Crystal & Space group & Case & Theory & Remark & Result \\
\hline
Ru (ruthenium metal) & #194 & Zn replacing Ru at the I1 fault, (0001) plane, & RPBE on r²SCAN geometries & not checked against measurements; the reference site may not be converged & E_seg at the site nearest the fault plane, negative for binding -0.297 eV \\
AlN & F-43m & Tl on Al's site at the intrinsic stacking fault on (111), charge 0 & HSE06 on r²SCAN geometries (VASP) & not checked against measurements & E_seg at the site nearest the fault plane, negative for binding 0.261 eV; E_seg at the most stable site near the fault, negative for binding -0.004 eV \\
hafnium incorporated at one Si lattice site 1.5 Å beneath the IrSi(011) surface (Si-terminated) & - & axes b < a < c & r²SCAN+rVV10 on rescaled rev-vdW-DF2 geometries & the same calculation in rev-vdW-DF2 missed its lab check on pure metals; a whole plane shifted sideways, so it may depend on the slab's size; reference state: a whole plane shifted sideways, so it may depend on the slab's size & energy change on moving the impurity to this site from an equivalent site 4.5 Å below the surface 0.19 eV \\
C (carbon) & #227 & In_C at the ISF on the (111) plane, charge -1 & PBEsol on rescaled r²SCAN geometries (VASP) & not checked against measurements & E_seg at the site nearest the fault plane, negative for binding -0.955 eV \\